formula	system	functional	remark	¹⁷O NMR quadrupolar coupling parameter C_Q [MHz]	asymmetry parameter of the nuclear quadrupole interaction
a-InGaZnO4 at a low density of 5.53 g/cm³	O atom (bonded to 2 In, 1 Ga and 1 Zn; 3.64 Å from the defect) at interstitial H (charge -1; as a hydroxyl; nearest metals Zn at 2.4 Å, Ga at 2.4 Å, Ga at 2.5 Å, Ga at 2.6 Å and In at 2.7 Å)	r²SCAN	such values missed their lab check; a learned potential made the glass; metals trap two of the electrons, and in HSE06 such forms are almost never as stable as charge +1; includes a lasting rearrangement of the glass	2.71	0.73